Calculated properties

MACE-MPA-0 (machine-learned potential) run on ordered InSb0.25As0.75 [P-43m] finished: formation energy = -0.2 eV per atom
vdW-DF-cx run on Cs3TaO8 [I-42m] finished: volume = 19 Å³ per atom
revPBE run on Li3Zr2Ir3B [R3m] finished: density of states within about 0.2 eV of the Fermi level = 0.578 states/eV per atom
PBEsol run on Ga4Al2N3P3 [Cm] finished: shortest distance from Ga to its first shell of neighbours = 1.982 Å, longest distance from Ga to its first shell of neighbours = 2.370 Å